First-principles data

Crystal & Space group & System & Functional & Calculated band gap [eV] & expt. \\
\hline
BaSnN2 & P4/nmm & - & HISS & 1.45 & - \\
S & C2221 & -0.75% biaxial strain in the (001) plane & GLLB-SC & 3.08 & unstrained S (Fddd): band gap = 2.65 eV (direct) \\